Within LDA, VCdBr4 (C2/m) (remark: doubtful: it includes the strain energy of another functional's geometry) is found to have a formation energy of -1.03 eV per atom.
Cd3S2Te (P63mc) was studied in PBEsol+D3(BJ), where its formation energy equals -0.48 eV per atom.
Na2ScSbSe4 (P2/m) was studied in revTPSS (remark: doubtful: it includes the strain energy of another functional's geometry), where its formation energy equals -1.18 eV per atom.
Within PET-OMAD-S (machine-learned potential), B4PNSb2 (R3m) is found to have a formation energy of 0.39 eV per atom.
Within r2SCAN, In2Ga2AlAs4P (Cm) is found to have a formation energy of -0.45 eV per atom.
K2TeO4 (I4/mmm) was studied in PBEsol, where its formation energy equals -1.44 eV per atom.
Mg2Cd2ZnTe5 (R3m) was studied in r2SCAN, where its formation energy equals -0.75 eV per atom.
Within PBEsol, Cs2CaZn2Se3S (Cm) is found to have a formation energy of -1.22 eV per atom.